Calculated properties

(100) tetragonal Ga2BAs3 surface (space group I-4m2), film thickness 9.4 Å
functional: r2SCAN
surface energy: 0.73 J/m²

(001) tetragonal Cr2V3 surface (space group I4/mmm), film thickness 7.3 Å
functional: optB86b-vdW
remark: doubtful: it includes the strain energy of another functional's geometry
surface energy: 2.94 J/m²

Ba4CaTe5 (space group R-3m), (11-20) surface, 4.8 Å film
functional: PBEsol
surface energy: 0.47 J/m²

KNaCd2Sb2 (space group P-3m1), (11-20) surface, 4.8 Å film
functional: PET-OMAD-S (machine-learned potential)
surface energy: 0.34 J/m²

(11-20) rhombohedral Zn2Au4YMg surface (space group R-3m), film thickness 6.7 Å
functional: HSE06
remark: doubtful: it includes the strain energy of another functional's geometry
surface energy: 0.99 J/m²

(100) tetragonal Be2SrN2 surface (space group I4/mcm), film thickness 11.2 Å
functional: PBEsol
surface energy: 2.27 J/m²

(11-20) hexagonal Pt2SrSi surface (space group P6222), film thickness 7.2 Å
functional: PBEsol
surface energy: 1.50 J/m²

(10-10) trigonal Bi2AgPt surface (space group P-3m1), film thickness 3.8 Å
functional: mBEEF
remark: doubtful: it includes the strain energy of another functional's geometry
surface energy: 0.42 J/m²